Calculations on O4SeTl in R32 with r2SCAN + spin-orbit coupling yield a spin splitting ΔE_VB of 0.00 meV and a spin-orbit-induced spin splitting in the conduction band of 0.00 meV.
Calculations on KCeGaS4 in P21/m with r2SCAN + spin-orbit coupling yield a spin splitting ΔE_VB of 0.00 meV, a valence-band spin-splitting coefficient α of 0.00 eV Å, a spin-orbit-induced spin splitting in the conduction band of 0.00 meV and a conduction-band spin-splitting coefficient α of 0.00 eV Å.